Simulation summary

[optB88-vdW] AlBN2 (P3m1): calculated band gap = 2.0 eV
[SCAN] ZrRu3C (#221), +3% shear strain between [001] and [110]: density of states within about 0.2 eV of the Fermi level = 0.269 states/eV per atom, energy relative to the unstrained cell = 5.875 meV/atom, shear stress = 4.622 GPa
[PET-OMat-S (machine-learned potential)] Ga3AlAs4 (I-42m), +1% biaxial strain in the (100) plane (remark: without LO-TO splitting): highest zone-center phonon = 339 cm⁻¹
[GGA-PBEsol] RuPt2Ni (#123): density of states within about 0.2 eV of the Fermi level = 1.531 states/eV per atom
[rev-vdW-DF2] ordered W0.5Mo0.5S0.5Te1.5 (#156), -2% uniaxial strain along [11-20]: volume = 23 Å³ per atom
[GGA-PBE] ordered Ga0.2Al0.8Sb (#160), +0.75% biaxial strain in the (0001) plane: lattice constant a = 4.439 Å, lattice constant c = 53.72 Å, density = 4.274 g/cm³, mean distance to the nearest neighbour = 2.699 Å, shortest distance from Al to its first shell of neighbours = 2.698 Å, longest distance from Al to its first shell of neighbours = 2.711 Å
[r²SCAN+rVV10] Hf2NbN3 (#65) (remark: doubtful: it includes the strain energy of another functional's geometry): formation energy = -1.8 eV per atom
[MACE-MPA-0 (machine-learned potential)] K3Br2I (#139): shear modulus (Hill average) = 6.09 GPa, Young's modulus (Hill average) = 15.63 GPa, elastic constant C11 = 19.58 GPa, elastic constant C12 = 11.16 GPa, elastic constant C13 = 5.12 GPa, elastic constant C33 = 26.39 GPa